HSE06 hybrid DFT run on HfZrTaSe6 (hafnium zirconium tantalum selenide), neutral Ta on the Hf site in a sheet, 36-atom supercell finished: vacuum work function = 5.13 eV
SCAN+rVV10 run on Ni2Si (nickel silicide), (100) film, ~8 Å thick, outermost Ni replaced by Pt finished: vacuum work function = 5.23 eV
r2SCAN meta-GGA run on ordered NbW0.5Mo1.5 (space group Cmmm), (010) slab, 13.5 Å thick film finished: vacuum work function = 4.52 eV
v2-sregTM run on MgLa2 intermetallic (space group Cmcm), (100) slab, 7.6 Å thick film finished: vacuum work function = 2.88 eV
HSEsol run on Ca2CuO3 (calcium copper oxide) (space group Immm), (100) slab, 6.5 Å thick film finished: vacuum work function = 2.78 eV
r2SCAN meta-GGA run on BaIrNiAs2 (space group I-4m2), (100) surface, 8.0 Å film finished: vacuum work function = 3.40 eV
r2SCAN meta-GGA run on Zr2AlN (zirconium aluminum nitride) (space group R-3m), (11-20) slab, 6.4 Å thick film finished: vacuum work function = 3.01 eV
DFT (PBEsol) run on YZrAs (yttrium zirconium arsenide) (space group I4/mmm), (100) slab, 8.1 Å thick film finished: vacuum work function = 3.52 eV
DFT-LDA run on Pt3Sb2 (platinum antimonide) (space group Ibam), (110) slab, 22.3 Å thick film finished: vacuum work function = 4.75 eV
DFT (PBEsol) run on CsReCl6 (cesium rhenium chloride) (space group R-3), (11-20) slab, 14.0 Å thick film finished: vacuum work function = 5.98 eV
HSE12s run on Y3Ag8, (001) film, about 11 Å thick ({210} on the underlying cubic axes), with Li for the outermost Ag finished: vacuum work function = 3.13 eV
DFT (PBEsol) run on NiAu2 (space group I4/mmm), (110) surface, 10.0 Å film finished: vacuum work function = 5.34 eV
optB86b-vdW run on IrB (iridium boride) (space group P-6m2), (11-20) slab, 13.6 Å thick film finished: vacuum work function = 5.56 eV
HISS run on Hf4Ru3Ir (space group I4/mmm), (100) surface, 11.4 Å film finished: vacuum work function = 4.51 eV
r2SCAN meta-GGA run on Hf2RuAu6 (space group C2/m), (001) surface, 18.5 Å film finished: vacuum work function = 4.60 eV
v2-sregTM run on TiV2Mo intermetallic (space group Fm-3m), (110) slab, 8.6 Å thick film finished: vacuum work function = 4.63 eV
r2SCAN meta-GGA run on CrB-type GaSc, (100) slab, 15.8 Å thick film finished: vacuum work function = 3.74 eV
HSE06 hybrid DFT run on MgY2Ag, (110) film, about 10 Å thick, with Cd for the outermost Ag finished: vacuum work function = 3.78 eV
r2SCAN meta-GGA run on Hf2Zr2VN5 (space group C2/m), (100) surface, 13.7 Å film finished: vacuum work function = 4.00 eV
OFR2 run on MgPd2Cu, (110) film, about 11 Å thick, with Au for the outermost Cu finished: vacuum work function = 4.42 eV
vdW-DF3-opt2 run on TaMoS4 (tantalum molybdenum sulfide) (space group Pmma), sheet, 2-layer-thick film finished: vacuum work function = 6.22 eV
r2SCAN meta-GGA run on Mg4In3 intermetallic (space group Immm), (001) slab, 11.1 Å thick film finished: vacuum work function = 3.62 eV
mBEEF run on Ti2In3 (space group P4/m), (110) surface, 9.5 Å film finished: vacuum work function = 4.29 eV
r2SCAN meta-GGA run on Mg2PdGa3 (space group P63/mmc), (10-10) surface, 13.6 Å film finished: vacuum work function = 3.90 eV
HSE06 hybrid DFT run on Rh4Ni5 intermetallic (space group I4/mmm), (100) slab, 3.9 Å thick film finished: vacuum work function = 4.12 eV
r2SCAN meta-GGA run on Y3PtZn3Si2 (yttrium platinum zinc silicide) (space group P-62m), (10-10) slab, 5.9 Å thick film finished: vacuum work function = 3.11 eV
vdW-DF3-opt2 run on Sn2Te3 (space group Pnma), sheet, 2 layers (remark: doubtful) finished: vacuum work function = 4.98 eV
DFT (PBEsol) run on CaPdAuGa2 intermetallic, (100) film, film thickness ~8 Å, plane indexed on the ordered lattice, Cd replacing the outermost Au atoms finished: vacuum work function = 3.97 eV
DFT (PBEsol) run on BaNiAuP (space group P4/nmm), (101) surface, 11.0 Å film finished: vacuum work function = 3.12 eV
DFT-LDA run on MnCo4Ga5 (space group P4/mmm), (110) surface, 5.9 Å film finished: vacuum work function = 4.88 eV
HSE06 hybrid DFT run on CoCu5Al (space group I4mm), (100) surface, 5.2 Å film (remark: doubtful: the cells may differ in a second way, such as a distortion that only some of them made, so their differences needn't come from the stated change) finished: vacuum work function = 4.46 eV
DFT (PBEsol) run on TaRh (space group Pmma), (100) surface, 13.6 Å film finished: vacuum work function = 4.52 eV